transition-state theory on optB88-vdW//r2SCAN+rVV10 (no better than guessing on published processes) run on Ru(0001) (clean) vs. a-Al2O3 (7.2 OH nm⁻²), initial uptake of bis(cyclopentadienyl)ruthenium with no inhibitor, precursor supplied at 10 Pa (remark: r2SCAN+rVV10 missed its lab check on sticking probabilities; first steps on ideal surfaces, not a film's selectivity; one patch of a glass that a learned potential made; the slab has a lower form; this approach missed its lab check on selectivity; uptake on Ru(0001) may be too high) finished: log10[uptake rate on Ru(0001) / uptake rate on Al2O3] at 150 °C = 16.9, log10[uptake rate on Ru(0001) / uptake rate on Al2O3] at 250 °C = 14.5, log10[uptake rate on Ru(0001) / uptake rate on Al2O3] at 350 °C = 12.9